First-principles data

compound	symmetry	system	functional	remark	distance between P and its nearest neighbor Se in the -2 charge state [Å]
cristobalite-like germanium diselenide	I-42d	P at an interstitial site	r2SCAN+rVV10	this charge state isn't settled	2.19